First-principles data

Task: estimate the PBEsol result for the As2 Cs4 Zn1 (11-20) surface (R-3m) (film 12.3 angstroms in thickness).
Answer: calculated smallest direct gap 0.607 eV

Task: estimate the PBEsol result for a neutral N-on-C antisite in Y8C3N (R-3m) (24-atom cell).
Answer: density of states within about 0.4 eV of the Fermi level 0.816 states/eV per atom